Simulation summary

1. Pd2NiTe6 in P-31m, trigonal, neutral missing tellurium atom (VTe), 27-atom cell, chemical potentials of the pure elements: TM (remark: doubtful: it includes the strain energy of another functional's geometry) defect formation energy 1.73 eV
2. La4BiTe7 in P-4m2, tetragonal, neutral missing tellurium atom (VTe) (site 4 of 5), 24-atom supercell: HISS density of states within about 0.4 eV of the Fermi level 0.229 states/eV per atom